Computed values

formula	symmetry	case	functional	remark	result
monoclinic hafnium oxide	P2₁/c, #14	nearest-neighbor Ba_Hf–Cuᵢ pair, charge -3, atom: Cu with 3 O at 1.94 to 2.47 Å and 4 Hf at 2.57 to 2.78 Å, part of the defect	HSE06 ΔSCF on r2SCAN geometries	such values missed their lab check, which had only other elements	Cu 2p binding energy minus that of copper substituting for hafnium in charge state -3 2.05 eV
α-alumina	-	nearest-neighbor C_O–Cuᵢ pair, charge -1, atom: Cu with 1 C at 1.89 Å, 5 O at 2.02 to 2.32 Å and 2 Al at 2.16 to 2.21 Å, part of the defect	PBEsol ΔSCF on r2SCAN geometries	such values missed their lab check, which had only other elements	Cu 2p binding energy minus that of copper substituting for aluminum in charge state -2 1.56 eV
wurtzite gallium nitride	P6₃mc, #186	Cu_Ga, charge -2, atom: Cu with 4 N at 2.03 to 2.08 Å, part of the defect	HSE06 ΔSCF on r2SCAN geometries	such values missed their lab check, which had only other elements	Cu 2p binding energy minus that of interstitial copper in charge state +1 -4.40 eV
Cu2O	Pn-3m	Na on Cu's site next to a vacancy of Cu, charge -1, atom: Cu with 2 O at 1.83 to 1.86 Å, 2.9 Å from the defect	PBEsol ΔSCF on r2SCAN geometries	such values missed their lab check, which had only other elements	Cu 2p binding energy shift with respect to the pristine bulk -0.53 eV